First-principles data

antiperovskite Sc3AlC (space group Pm-3m) was studied in r2SCAN, where its light transmittance τ_v of a layer of thickness 10 nm under daylight illumination equals 24 %, its plasmonic FOM (−Re ε/Im ε) at 633 nm equals 0.00, its reflectance at 633 nm equals 40 %, its reflectivity difference ΔR between polarisations at λ = 633 nm equals 0 points, its ⟨ε_2^inter⟩ (λ = 800–2500 nm) equals 18.7 and its mean absorption cross section per unit volume of a small sphere in water at wavelengths from 700 to 1350 nm equals 5.1 μm² per μm³.